[r2SCAN+rVV10] SiOCN (amorphous, 11 at% H, model formula Si40O40N18C10H14), reaction Si-N + CH3OH → Si-OCH3 + H-N of one molecule with one Si-N bond, at one 1.75 Å bond picked for a low product, with the attacked Si bonded to 2 O and 2 N, and the leaving N to 3 Si at angles of 125° and 126° to the bond, with the molecule beside it, before it reacts (remark: the glass is a bond-switching model): leaving-group distance d(Si–N_lg) at the attacked Si = 1.75 Å, separation between the Si under attack and the incoming molecule's O = 3.51 Å, internuclear distance r from the transferred H to the O of the attacking molecule = 0.97 Å, distance of the transferred hydrogen atom from the leaving nitrogen atom = 2.98 Å